Simulation summary

* K2TiBr6 in Fm-3m, #225: r2SCAN+rVV10 magnetization M 0.00 μ_B/atom
* Rb2BaAu3Sb3 in P63/mcm: r2SCAN+rVV10 crystal density 7.24 g cm⁻³, decomposition energy (negative if stable) 44 meV/atom, cohesion energy 3.25 eV per atom, density of states at the Fermi level 0.47 per eV per atom
* Ca5Au2Te2 in R-3m, #166: r2SCAN+rVV10 cell volume per atom 31.5 Å³ per atom
* Cs4K2(O2)3 in Amm2, #38: hybrid DFT (HSE06) calculated bandgap 3.72 eV